We ran hybrid DFT (HSE06) on a neutral Al vacancy (V_Al) in Al2BaGe2La (No. 164) (54-atom cell, from the pure elements) (remark: doubtful: it includes the strain energy of another functional's geometry) and found that its defect formation enthalpy ΔH_f is 0.69 eV.
When Ag3Zr2 (No. 129) is calculated with PET-OMat-S (machine-learned potential), the elastic tensor component C44 is 59.99 GPa and the Poisson's ratio (Hill) is 0.331.
When the (110) surface of V3Al (Fm-3m) (4.2 Å film) is calculated with DFT (r2SCAN), the work function φ is 4.41 eV.
We ran hybrid DFT (HSE06) on the (100) surface of Au3Ag2Sn2 (C2/m) (9.9 Å film) and found that its theoretical VBM–CBM gap is 0.00 eV.
We ran hybrid DFT (HSE06) on Br3IrTe6 (No. 167) and found that its theoretical widest gap in the density of states around E_F is 1.671 eV and its theoretical energy gap between occupied and unoccupied states is 1.671 eV.
When Co2Cu6Pd3Pt5 (No. 1) is calculated with hybrid DFT (HSE06), the density of states within about 0.4 eV of the Fermi energy is 0.377 states/eV per atom, the spin polarisation of the electronic states near the Fermi level is -7.19 % and the maximum site-projected spin moment is 2.456 μB.
When the (110) surface of MoIr (P4/mmm) (9.7 Å film) is calculated with HISS+SOC (remark: doubtful: it includes the strain energy of another functional's geometry), the γ_surf is 3.78 J m-2.
When a neutral Ni-on-V antisite in VNi3Se4 (P-43m) (32-atom cell) is calculated with PBEsol+DMFT, the largest long-lived d-shell local moment in the paramagnetic state is 0.239 μB and the max. instantaneous d moment is 1.829 μB.
When a neutral In-on-Al antisite defect (In_Al) (next to 4 As) in Al2As6In5Sb (No. 8) (28-atom cell) is calculated with DFT-PBEsol (remark: doubtful: it relaxed to a cell whose proportions differ from the given one's by over 8%), the theoretical energy gap between occupied and unoccupied states is 0.000 eV.
When a Mn dopant on a Ti site (Mn_Ti) (site 1 of 4) in Mo3Ti5 (No. 25) (1 in 20) is calculated with HISS, the density of states within about 0.4 eV of the Fermi energy is 0.851 states/eV per atom.
We ran AM05 on Ag3Au5Ti4 (No. 44) and found that its density of states within about 0.4 eV of the Fermi energy is 0.442 states/eV per atom.
We ran DFT (r2SCAN) on a Zr dopant on a Ca site (Zr_Ca) in Ca2Ga4PtZn3 (No. 115) (1 in 8) (remark: doubtful) and found that its substitutional energy is 0.77 eV.